Relaxed structures from a DFT study of the ligand transfer F* + SnCl2 → Cl* + SnFCl, which hands Cl to a top Hf atom (originally bonded to 5 F and 3 O) on fluorinated monoclinic HfO2(-111), with 18.3 F per nm²

They can include metastable forms and reference structures, such as a clean host or a free molecule. Learned potentials proposed many of the starting structures, and made any amorphous part.

A slab (2 Cl, 48 F, 36 Hf, 48 O and 1 Sn atoms), relaxed in r2SCAN+rVV10 with the first 48 atoms held:
135
Lattice="11.8704 0 0 -4.9449 11.0328 0 0 0 27.5" pbc="T T F"
F 9.338 1.95 6.002
F 3.736 5.632 6
F -1.868 9.308 6
F 6.496 1.331 6.55
F 0.893 5.012 6.549
F 7.156 8.689 6.55
F 2.478 2.904 6.79
F 8.741 6.584 6.793
F 3.136 10.257 6.793
F -0.059 2.375 6.91
F 6.208 6.051 6.912
F 0.603 9.726 6.913
F 7.902 3.656 7.112
F 2.297 7.333 7.113
F -3.308 11.009 7.113
F 10.588 0.273 7.436
F 4.982 3.952 7.436
F -0.624 7.63 7.437
O 4.238 0.622 7.831
Hf 9.644 2.478 7.787
O -1.368 4.301 7.831
Hf 4.039 6.155 7.787
O 4.898 7.978 7.832
Hf -1.566 9.832 7.786
Hf 6.326 0.195 8.047
Hf 0.721 3.875 8.045
Hf 6.986 7.552 8.046
Hf 3.796 2.488 8.232
Hf -1.809 6.166 8.234
Hf 4.457 9.844 8.233
F 8.348 0.873 8.5
F 2.743 4.551 8.499
F -2.862 8.229 8.502
Hf 0.484 0.349 8.714
Hf 6.749 4.027 8.713
Hf 1.143 7.705 8.713
F 1.806 2.053 8.871
O 5.873 2.157 8.941
F 8.072 5.729 8.873
O 0.267 5.835 8.941
F 2.467 9.407 8.875
O 6.533 9.512 8.942
O -0.677 2.062 9.205
O 5.588 5.74 9.205
O -0.017 9.419 9.206
O 8.494 3.226 9.455
O 2.889 6.904 9.455
O -2.716 10.583 9.456
O 3.813 2.915 10.164
O -1.794 6.591 10.189
O 4.473 10.264 10.173
O 6.604 0.199 10.477
O 0.991 3.887 10.486
O 7.275 7.565 10.513
O 0.217 0.248 10.815
O 6.477 3.932 10.815
O 0.869 7.607 10.822
Hf 5.511 1.967 11.083
Hf -0.115 5.663 11.13
Hf 6.152 9.337 11.113
O 4.203 0.424 11.247
Hf -0.296 2.314 11.277
O -1.396 4.096 11.284
Hf 5.983 6.003 11.306
O 4.865 7.779 11.269
Hf 0.372 9.672 11.294
O 9.628 1.687 11.503
Hf 8.521 3.461 11.503
O 4.038 5.364 11.545
Hf 2.928 7.147 11.513
O -1.58 9.043 11.542
Hf -2.673 10.832 11.497
Hf 8.365 0.128 11.728
Hf 2.748 3.806 11.701
Hf -2.834 7.466 11.756
O 1.746 1.854 11.986
O 8.036 5.519 11.996
O 2.429 9.203 11.981
O 7.239 1.895 12.329
O 1.652 5.581 12.338
O -3.962 9.263 12.371
O 4.432 2.846 12.624
O -1.183 6.518 12.712
O 5.117 10.25 12.651
O -0.294 2.512 13.346
O 6.048 6.322 13.349
O 0.411 9.977 13.33
O 2.615 0.058 13.597
O 8.879 3.652 13.584
O 3.264 7.378 13.628
O 2.379 3.604 13.827
F 6.417 3.758 13.907
O -3.225 7.279 13.928
F 0.806 7.443 13.924
O 3.018 10.985 13.861
Hf 1.477 1.766 14.081
Hf 7.752 5.432 14.077
Hf 2.129 9.129 14.06
F 0.155 0.024 14.181
F 5.491 1.238 14.318
F -0.03 4.846 14.313
F 6.11 8.69 14.406
Hf 4.442 3.275 14.562
Hf -3.585 9.272 14.598
Hf 7.523 1.939 14.738
Hf 2.011 5.585 14.692
Hf -1.098 6.964 14.735
Hf 5.031 10.646 14.671
O 4.099 5.163 14.847
O -1.546 8.861 14.805
O 9.588 1.526 14.943
Hf -1.412 3.305 14.961
Hf 4.887 7.02 15.081
Hf -0.741 10.694 15.052
F -2.279 5.341 15.208
F 3.242 1.813 15.373
F 3.82 9.141 15.386
F 0.34 2.221 15.693
F 6.642 5.84 15.697
F 0.964 9.453 15.679
F 8.318 3.419 15.91
F -2.815 10.699 15.901
F 5.793 2.892 15.997
F 0.472 6.429 15.958
F 2.866 6.954 15.968
F 7.373 0.767 16.223
F 1.958 4.38 16.197
F 7.777 8.438 16.201
F 5.925 10.503 16.35
F 4.559 0.17 16.831
F -1.035 3.937 16.826
F 5.205 7.499 16.872
Cl -1.819 7.186 17.294
Sn -0.608 5.28 18.586
Cl 9.232 4.549 19.545

A slab (2 Cl, 48 F, 36 Hf, 48 O and 1 Sn atoms), relaxed in r2SCAN+rVV10 with the first 48 atoms held:
135
Lattice="11.8704 0 0 -4.9449 11.0328 0 0 0 27.5" pbc="T T F"
F 9.338 1.95 6.002
F 3.736 5.632 6
F -1.868 9.308 6
F 6.496 1.331 6.55
F 0.893 5.012 6.549
F 7.156 8.689 6.55
F 2.478 2.904 6.79
F 8.741 6.584 6.793
F 3.136 10.257 6.793
F -0.059 2.375 6.91
F 6.208 6.051 6.912
F 0.603 9.726 6.913
F 7.902 3.656 7.112
F 2.297 7.333 7.113
F -3.308 11.009 7.113
F 10.588 0.273 7.436
F 4.982 3.952 7.436
F -0.624 7.63 7.437
O 4.238 0.622 7.831
Hf 9.644 2.478 7.787
O -1.368 4.301 7.831
Hf 4.039 6.155 7.787
O 4.898 7.978 7.832
Hf -1.566 9.832 7.786
Hf 6.326 0.195 8.047
Hf 0.721 3.875 8.045
Hf 6.986 7.552 8.046
Hf 3.796 2.488 8.232
Hf -1.809 6.166 8.234
Hf 4.457 9.844 8.233
F 8.348 0.873 8.5
F 2.743 4.551 8.499
F -2.862 8.229 8.502
Hf 0.484 0.349 8.714
Hf 6.749 4.027 8.713
Hf 1.143 7.705 8.713
F 1.806 2.053 8.871
O 5.873 2.157 8.941
F 8.072 5.729 8.873
O 0.267 5.835 8.941
F 2.467 9.407 8.875
O 6.533 9.512 8.942
O -0.677 2.062 9.205
O 5.588 5.74 9.205
O -0.017 9.419 9.206
O 8.494 3.226 9.455
O 2.889 6.904 9.455
O -2.716 10.583 9.456
O 3.811 2.906 10.174
O -1.789 6.594 10.165
O 4.474 10.264 10.19
O 6.616 0.215 10.515
O 0.998 3.88 10.482
O 7.258 7.566 10.489
O 0.207 0.25 10.822
O 6.482 3.922 10.815
O 0.871 7.608 10.817
Hf 5.483 1.983 11.11
Hf -0.093 5.649 11.088
Hf 6.155 9.335 11.133
O -1.403 4.102 11.249
O 4.203 0.425 11.266
Hf -0.288 2.315 11.295
Hf 5.968 5.991 11.283
O 4.87 7.773 11.278
Hf 0.38 9.68 11.306
O 9.628 1.685 11.538
Hf 8.543 3.48 11.484
O 4.019 5.363 11.5
Hf 2.92 7.142 11.511
O -1.566 9.042 11.544
Hf -2.679 10.823 11.514
Hf 2.759 3.808 11.731
Hf -2.854 7.486 11.702
Hf 8.382 0.096 11.75
O 1.77 1.846 11.977
O 8.025 5.527 11.97
O 2.427 9.196 11.994
O 1.633 5.576 12.34
O -3.951 9.259 12.342
O 7.251 1.909 12.371
O -1.181 6.516 12.629
O 4.46 2.897 12.658
O 5.083 10.184 12.719
O -0.241 2.637 13.324
O 5.97 6.175 13.338
O 0.443 10.009 13.343
O 2.614 0.034 13.63
O 8.833 3.701 13.611
O 3.275 7.358 13.589
O -3.236 7.281 13.822
F 0.153 0.091 13.911
O 2.36 3.629 13.858
F 0.79 7.435 13.912
O 3.026 10.949 13.913
Hf 1.471 1.779 14.055
Hf 7.722 5.456 14.059
Hf 2.152 9.093 14.086
F 6.416 3.696 14.204
F -0.13 4.91 14.324
F 6.219 8.518 14.335
F 5.475 1.342 14.406
Hf 7.65 1.919 14.502
Hf -1.185 6.945 14.572
O 9.669 1.501 14.684
Hf 4.371 3.305 14.677
Hf 1.907 5.623 14.728
Hf -3.594 9.256 14.716
Hf 5.182 10.633 14.743
O -1.5 8.843 14.813
O 3.964 5.208 14.96
Hf 4.849 6.999 15.041
Hf -1.403 3.326 15.054
Hf -0.713 10.696 15.055
F 3.959 9.079 15.294
F 3.161 1.793 15.383
F -2.381 5.445 15.357
F 0.289 2.084 15.671
F 6.629 5.89 15.686
F 0.999 9.509 15.679
F 8.402 3.219 15.934
F 2.633 7.136 15.878
F 0.139 6.564 16.012
F 6.755 10.11 15.953
F -2.689 10.613 15.988
F 7.123 0.967 16.165
F 1.739 4.453 16.216
F -3.585 8.029 16.189
F 5.273 3.107 16.362
F 4.639 0.236 16.836
F -1.064 3.812 16.842
F 5.11 7.462 16.851
Cl 9.623 0.132 17.344
Sn 7.285 0.651 18.387
Cl 1.919 9.363 18.572

A slab (2 Cl, 48 F, 36 Hf, 48 O and 1 Sn atoms), relaxed in r2SCAN+rVV10 with the first 48 atoms held:
135
Lattice="11.8704 0 0 -4.9449 11.0328 0 0 0 27.5" pbc="T T F"
F 9.338 1.95 6.002
F 3.736 5.632 6
F -1.868 9.308 6
F 6.496 1.331 6.55
F 0.893 5.012 6.549
F 7.156 8.689 6.55
F 2.478 2.904 6.79
F 8.741 6.584 6.793
F 3.136 10.257 6.793
F -0.059 2.375 6.91
F 6.208 6.051 6.912
F 0.603 9.726 6.913
F 7.902 3.656 7.112
F 2.297 7.333 7.113
F -3.308 11.009 7.113
F 10.588 0.273 7.436
F 4.982 3.952 7.436
F -0.624 7.63 7.437
O 4.238 0.622 7.831
Hf 9.644 2.478 7.787
O -1.368 4.301 7.831
Hf 4.039 6.155 7.787
O 4.898 7.978 7.832
Hf -1.566 9.832 7.786
Hf 6.326 0.195 8.047
Hf 0.721 3.875 8.045
Hf 6.986 7.552 8.046
Hf 3.796 2.488 8.232
Hf -1.809 6.166 8.234
Hf 4.457 9.844 8.233
F 8.348 0.873 8.5
F 2.743 4.551 8.499
F -2.862 8.229 8.502
Hf 0.484 0.349 8.714
Hf 6.749 4.027 8.713
Hf 1.143 7.705 8.713
F 1.806 2.053 8.871
O 5.873 2.157 8.941
F 8.072 5.729 8.873
O 0.267 5.835 8.941
F 2.467 9.407 8.875
O 6.533 9.512 8.942
O -0.677 2.062 9.205
O 5.588 5.74 9.205
O -0.017 9.419 9.206
O 8.494 3.226 9.455
O 2.889 6.904 9.455
O -2.716 10.583 9.456
O 3.812 2.908 10.172
O -1.792 6.593 10.165
O 4.472 10.268 10.19
O 6.616 0.21 10.513
O 0.998 3.878 10.477
O 7.255 7.563 10.486
O 0.208 0.252 10.822
O 6.482 3.925 10.814
O 0.872 7.61 10.815
Hf 5.49 1.983 11.114
Hf -0.095 5.645 11.084
Hf 6.153 9.339 11.13
O -1.403 4.101 11.247
O 4.205 0.425 11.268
Hf -0.288 2.317 11.295
Hf 5.97 5.99 11.274
O 4.87 7.773 11.288
Hf 0.378 9.681 11.305
O 9.63 1.686 11.543
Hf 8.537 3.475 11.496
O 4.021 5.365 11.499
Hf 2.917 7.138 11.5
O -1.566 9.042 11.545
Hf -2.678 10.825 11.516
Hf 2.76 3.805 11.728
Hf -2.857 7.486 11.702
Hf 8.376 0.11 11.756
O 1.767 1.85 11.98
O 8.013 5.529 11.985
O 2.433 9.196 11.995
O 1.634 5.573 12.33
O -3.953 9.259 12.335
O 7.248 1.907 12.372
O -1.173 6.524 12.625
O 4.458 2.899 12.652
O 5.083 10.192 12.715
O -0.253 2.622 13.331
O 5.969 6.176 13.342
O 0.446 10.003 13.349
O 2.611 0.034 13.625
O 8.875 3.727 13.599
O 3.27 7.328 13.586
O -3.228 7.278 13.821
F 0.148 0.09 13.919
O 2.356 3.631 13.864
F 0.808 7.437 13.911
O 3.042 10.955 13.932
Hf 1.467 1.772 14.06
Hf 7.743 5.441 14.077
Hf 2.146 9.111 14.073
F 6.421 3.698 14.206
F -0.115 4.916 14.32
F 6.238 8.51 14.312
F 5.446 1.34 14.408
Hf 7.633 1.915 14.597
Hf -1.171 6.955 14.564
Hf 4.366 3.292 14.676
Hf 1.913 5.62 14.73
Hf -3.598 9.254 14.717
Hf 5.175 10.635 14.734
O 9.672 1.499 14.817
O -1.5 8.846 14.836
O 3.977 5.207 14.941
Hf 4.855 6.978 14.951
Hf -1.399 3.339 15.058
Hf -0.721 10.703 15.076
F 3.992 9.012 15.213
F 3.155 1.788 15.39
F -2.365 5.484 15.368
F 0.308 2.106 15.681
F 6.606 5.915 15.688
F 1.045 9.521 15.7
F 8.41 3.336 15.908
F 2.691 7.106 15.913
F 0.175 6.572 16.001
F 6.73 10.097 15.952
F -2.737 10.633 15.967
F 7.098 1.106 16.204
F 1.775 4.466 16.232
F 8.263 8.026 16.187
F 5.232 3.166 16.37
F -1.033 3.86 16.831
F 4.549 0.143 16.868
F 5.157 7.552 16.854
Cl 4.432 10.867 17.303
Sn 4.644 8.706 18.716
Cl 6.93 9.01 19.192

A slab (1 Cl, 47 F, 36 Hf and 48 O atoms), relaxed in r2SCAN+rVV10 with the first 48 atoms held:
132
Lattice="11.8704 0 0 -4.9449 11.0328 0 0 0 27.5" pbc="T T F"
F 9.338 1.95 6.002
F 3.736 5.632 6
F -1.868 9.308 6
F 6.496 1.331 6.55
F 0.893 5.012 6.549
F 7.156 8.689 6.55
F 2.478 2.904 6.79
F 8.741 6.584 6.793
F 3.136 10.257 6.793
F -0.059 2.375 6.91
F 6.208 6.051 6.912
F 0.603 9.726 6.913
F 7.902 3.656 7.112
F 2.297 7.333 7.113
F -3.308 11.009 7.113
F 10.588 0.273 7.436
F 4.982 3.952 7.436
F -0.624 7.63 7.437
O 4.238 0.622 7.831
Hf 9.644 2.478 7.787
O -1.368 4.301 7.831
Hf 4.039 6.155 7.787
O 4.898 7.978 7.832
Hf -1.566 9.832 7.786
Hf 6.326 0.195 8.047
Hf 0.721 3.875 8.045
Hf 6.986 7.552 8.046
Hf 3.796 2.488 8.232
Hf -1.809 6.166 8.234
Hf 4.457 9.844 8.233
F 8.348 0.873 8.5
F 2.743 4.551 8.499
F -2.862 8.229 8.502
Hf 0.484 0.349 8.714
Hf 6.749 4.027 8.713
Hf 1.143 7.705 8.713
F 1.806 2.053 8.871
O 5.873 2.157 8.941
F 8.072 5.729 8.873
O 0.267 5.835 8.941
F 2.467 9.407 8.875
O 6.533 9.512 8.942
O -0.677 2.062 9.205
O 5.588 5.74 9.205
O -0.017 9.419 9.206
O 8.494 3.226 9.455
O 2.889 6.904 9.455
O -2.716 10.583 9.456
O 3.819 2.92 10.16
O -1.813 6.546 10.182
O 4.477 10.257 10.184
O 6.622 0.212 10.506
O 0.962 3.875 10.476
O 7.271 7.528 10.529
O 0.211 0.257 10.816
O 6.488 3.931 10.795
O 0.858 7.597 10.811
Hf 5.49 1.962 11.074
Hf -0.112 5.657 11.113
Hf 6.156 9.328 11.135
O 4.222 0.409 11.241
Hf -0.28 2.3 11.313
Hf 5.982 5.98 11.336
O 4.872 7.764 11.256
Hf 0.382 9.66 11.298
Hf 8.536 3.464 11.435
O -1.405 4.089 11.398
O 9.634 1.697 11.473
O 4.038 5.353 11.545
Hf 2.925 7.147 11.509
O -1.575 9.025 11.507
Hf -2.675 10.813 11.5
Hf 8.389 0.104 11.749
Hf 2.73 3.82 11.701
Hf -2.854 7.49 11.737
O 1.804 1.848 11.948
O 2.424 9.184 11.963
O 8.068 5.444 12.091
O 7.287 1.937 12.316
O 1.632 5.578 12.313
O -3.957 9.293 12.328
O 4.402 2.836 12.611
O -1.178 6.533 12.67
O 5.109 10.229 12.697
O 0.383 9.877 13.344
O -0.153 2.553 13.362
O 5.989 6.307 13.362
O 2.709 0.044 13.577
O 3.305 7.396 13.588
F 6.387 3.845 13.694
O 2.404 3.655 13.842
O -3.249 7.357 13.814
O 2.933 10.921 13.827
F 0.821 7.376 13.946
F 0.197 0.105 14.034
Hf 1.614 1.751 14.041
Hf 2.138 9.082 14.082
Hf 7.728 5.534 14.181
F 5.499 1.238 14.267
O 9.548 1.512 14.281
O 8.733 3.725 14.311
F 6.147 8.577 14.293
F -0.164 4.867 14.394
Hf 7.537 1.929 14.501
Hf 4.51 3.343 14.524
Hf -1.181 6.935 14.636
Hf 5.123 10.696 14.709
Hf 1.898 5.578 14.784
Hf -3.685 9.249 14.798
O 3.999 5.18 14.971
Hf 4.824 7.026 15.039
O -1.574 8.821 15.001
Hf -0.718 10.645 15.038
Hf -1.24 3.043 15.145
F 3.35 1.874 15.349
F 3.903 9.196 15.376
F -2.555 5.815 15.575
F 0.669 2.31 15.723
F 6.503 5.776 15.734
F 1.022 9.5 15.701
F 6.042 3.018 15.831
F 2.7 7.111 15.885
F -2.816 10.771 15.891
F 0.195 6.569 16.041
F 6.593 10.032 16.006
F 7.502 0.946 16.129
F 8.063 8.034 16.242
F 1.799 4.509 16.323
F -1.249 4.102 16.716
F 4.594 0.226 16.789
F 5.157 7.557 16.822
Cl 10.226 1.22 16.876

A molecule (1 Cl, 1 F and 1 Sn atoms), relaxed in r2SCAN+rVV10:
3
pbc="F F F"
F -0.953 -0.161 -1.25
Sn -0.086 0.961 0.071
Cl 1.04 -0.8 1.178

A slab (2 Cl, 48 F, 36 Hf, 48 O and 1 Sn atoms), relaxed in r2SCAN+rVV10 with the first 48 atoms held:
135
Lattice="11.8704 0 0 -4.9449 11.0328 0 0 0 27.5" pbc="T T F"
F 9.338 1.95 6.002
F 3.736 5.632 6
F -1.868 9.308 6
F 6.496 1.331 6.55
F 0.893 5.012 6.549
F 7.156 8.689 6.55
F 2.478 2.904 6.79
F 8.741 6.584 6.793
F 3.136 10.257 6.793
F -0.059 2.375 6.91
F 6.208 6.051 6.912
F 0.603 9.726 6.913
F 7.902 3.656 7.112
F 2.297 7.333 7.113
F -3.308 11.009 7.113
F 10.588 0.273 7.436
F 4.982 3.952 7.436
F -0.624 7.63 7.437
O 4.238 0.622 7.831
Hf 9.644 2.478 7.787
O -1.368 4.301 7.831
Hf 4.039 6.155 7.787
O 4.898 7.978 7.832
Hf -1.566 9.832 7.786
Hf 6.326 0.195 8.047
Hf 0.721 3.875 8.045
Hf 6.986 7.552 8.046
Hf 3.796 2.488 8.232
Hf -1.809 6.166 8.234
Hf 4.457 9.844 8.233
F 8.348 0.873 8.5
F 2.743 4.551 8.499
F -2.862 8.229 8.502
Hf 0.484 0.349 8.714
Hf 6.749 4.027 8.713
Hf 1.143 7.705 8.713
F 1.806 2.053 8.871
O 5.873 2.157 8.941
F 8.072 5.729 8.873
O 0.267 5.835 8.941
F 2.467 9.407 8.875
O 6.533 9.512 8.942
O -0.677 2.062 9.205
O 5.588 5.74 9.205
O -0.017 9.419 9.206
O 8.494 3.226 9.455
O 2.889 6.904 9.455
O -2.716 10.583 9.456
O 3.81 2.895 10.175
O -1.785 6.602 10.164
O 4.47 10.255 10.2
O 6.626 0.203 10.531
O 0.992 3.89 10.487
O 7.261 7.577 10.508
O 0.209 0.257 10.821
O 6.477 3.909 10.813
O 0.874 7.614 10.823
Hf 5.492 1.98 11.123
Hf -0.127 5.663 11.124
Hf 6.157 9.343 11.142
O -1.419 4.096 11.224
O 4.209 0.43 11.283
Hf -0.292 2.329 11.294
Hf 5.974 5.99 11.266
O 4.875 7.771 11.296
Hf 0.391 9.681 11.319
Hf 8.54 3.459 11.481
O 4.01 5.363 11.473
Hf 2.921 7.142 11.494
O -1.557 9.06 11.528
Hf -2.674 10.84 11.503
O 9.632 1.671 11.551
Hf 2.764 3.807 11.714
Hf -2.823 7.489 11.708
Hf 8.39 0.072 11.788
O 8.024 5.51 11.936
O 1.757 1.865 11.973
O 2.446 9.172 12.037
O 1.621 5.579 12.346
O 7.251 1.884 12.395
O -3.93 9.296 12.354
O 4.47 2.913 12.662
O -1.215 6.491 12.669
O 5.098 10.178 12.731
O -0.228 2.741 13.328
O 5.944 6.098 13.316
O 0.507 10.054 13.347
O 2.573 0.083 13.632
O 8.821 3.672 13.597
O 3.254 7.277 13.584
O 8.562 7.28 13.769
F 0.14 0.14 13.941
O 2.38 3.657 13.861
Hf 1.455 1.832 14.049
Hf 7.727 5.429 14.005
F 0.71 7.424 14.001
O 3.054 10.918 13.988
Hf 2.139 9.038 14.136
F 6.431 3.687 14.307
F 6.28 8.49 14.304
F 5.46 1.367 14.415
Hf 7.693 1.905 14.523
F -0.143 5.052 14.498
O -1.475 8.945 14.501
Hf 1.954 5.671 14.606
Hf -3.542 9.286 14.614
O 9.719 1.506 14.694
Hf 4.372 3.327 14.7
Hf -1.314 7.019 14.714
Hf 5.204 10.633 14.786
O 3.966 5.238 15.004
Hf 4.908 6.988 14.993
Hf -0.707 10.74 15.016
Hf -1.4 3.369 15.091
F 4.025 8.986 15.199
F 9.409 5.393 15.343
F 3.146 1.797 15.377
F 0.308 2.134 15.684
F 6.703 6.01 15.656
F 0.99 9.573 15.717
F 2.384 7.302 15.788
F 8.458 3.195 15.944
F 6.847 10.012 15.943
F -3.087 7.923 16.042
F -2.609 10.536 15.991
F 7.065 1.076 16.208
F 1.688 4.664 16.201
F -0.287 6.917 16.317
F 5.156 3.125 16.423
F 4.639 0.248 16.848
F 4.974 7.341 16.846
F -1.061 3.829 16.879
Cl 4.562 10.944 17.239
Sn 6.91 0.129 18.221
Cl 7.202 2.275 19.135

A slab (2 Cl, 48 F, 36 Hf, 48 O and 1 Sn atoms), relaxed in r2SCAN+rVV10 with the first 48 atoms held:
135
Lattice="11.8704 0 0 -4.9449 11.0328 0 0 0 27.5" pbc="T T F"
F 9.338 1.95 6.002
F 3.736 5.632 6
F -1.868 9.308 6
F 6.496 1.331 6.55
F 0.893 5.012 6.549
F 7.156 8.689 6.55
F 2.478 2.904 6.79
F 8.741 6.584 6.793
F 3.136 10.257 6.793
F -0.059 2.375 6.91
F 6.208 6.051 6.912
F 0.603 9.726 6.913
F 7.902 3.656 7.112
F 2.297 7.333 7.113
F -3.308 11.009 7.113
F 10.588 0.273 7.436
F 4.982 3.952 7.436
F -0.624 7.63 7.437
O 4.238 0.622 7.831
Hf 9.644 2.478 7.787
O -1.368 4.301 7.831
Hf 4.039 6.155 7.787
O 4.898 7.978 7.832
Hf -1.566 9.832 7.786
Hf 6.326 0.195 8.047
Hf 0.721 3.875 8.045
Hf 6.986 7.552 8.046
Hf 3.796 2.488 8.232
Hf -1.809 6.166 8.234
Hf 4.457 9.844 8.233
F 8.348 0.873 8.5
F 2.743 4.551 8.499
F -2.862 8.229 8.502
Hf 0.484 0.349 8.714
Hf 6.749 4.027 8.713
Hf 1.143 7.705 8.713
F 1.806 2.053 8.871
O 5.873 2.157 8.941
F 8.072 5.729 8.873
O 0.267 5.835 8.941
F 2.467 9.407 8.875
O 6.533 9.512 8.942
O -0.677 2.062 9.205
O 5.588 5.74 9.205
O -0.017 9.419 9.206
O 8.494 3.226 9.455
O 2.889 6.904 9.455
O -2.716 10.583 9.456
O 3.811 2.902 10.174
O -1.789 6.597 10.163
O 4.471 10.265 10.193
O 6.618 0.213 10.523
O 0.998 3.878 10.48
O 7.256 7.566 10.488
O 0.207 0.252 10.822
O 6.483 3.921 10.816
O 0.873 7.611 10.817
Hf 5.485 1.984 11.115
Hf -0.095 5.648 11.086
Hf 6.151 9.338 11.137
O -1.404 4.101 11.246
O 4.205 0.424 11.275
Hf -0.288 2.316 11.295
Hf 5.97 5.991 11.279
O 4.87 7.772 11.283
Hf 0.381 9.681 11.309
O 9.628 1.685 11.541
Hf 8.543 3.478 11.485
O 4.019 5.362 11.495
Hf 2.92 7.139 11.507
O -1.563 9.044 11.546
Hf -2.68 10.822 11.511
Hf 2.761 3.807 11.73
Hf -2.855 7.488 11.698
Hf 8.385 0.096 11.763
O 1.77 1.845 11.978
O 8.027 5.53 11.968
O 2.428 9.196 12.005
O 1.63 5.573 12.335
O -3.95 9.262 12.335
O 7.252 1.908 12.381
O -1.184 6.515 12.624
O 4.465 2.904 12.659
O 5.079 10.181 12.724
O -0.241 2.643 13.324
O 5.972 6.164 13.335
O 0.447 10.005 13.356
O 2.614 0.032 13.63
O 8.836 3.701 13.603
O 3.268 7.331 13.58
O -3.234 7.286 13.821
F 0.153 0.093 13.912
O 2.359 3.632 13.859
F 0.782 7.441 13.906
O 3.026 10.949 13.945
Hf 1.467 1.783 14.053
Hf 7.73 5.452 14.056
Hf 2.157 9.079 14.088
F 6.419 3.698 14.243
F -0.129 4.921 14.32
F 6.246 8.518 14.341
F 5.469 1.347 14.407
Hf 7.665 1.928 14.518
Hf -1.191 6.949 14.567
O 9.682 1.503 14.707
Hf 4.364 3.314 14.686
Hf 1.905 5.634 14.718
Hf -3.586 9.26 14.722
O -1.486 8.851 14.813
Hf 5.189 10.635 14.763
O 3.954 5.22 14.968
Hf 4.862 6.993 15.023
Hf -0.715 10.708 15.036
Hf -1.396 3.337 15.068
F 3.985 9.034 15.235
F 3.161 1.785 15.375
F -2.38 5.453 15.353
F 0.294 2.087 15.675
F 6.644 5.916 15.682
F 1.047 9.547 15.712
F 8.442 3.249 15.922
F 2.58 7.184 15.856
F 0.12 6.579 16.016
F 6.776 10.122 15.962
F -2.677 10.616 15.991
F 7.075 1.087 16.206
F 1.738 4.475 16.214
F -3.555 8.035 16.195
F 5.202 3.126 16.39
F 4.631 0.218 16.847
F -1.025 3.849 16.838
F 5.066 7.431 16.848
Cl 4.552 10.989 17.283
Sn 7.013 0.205 18.267
Cl 7.363 2.374 19.117
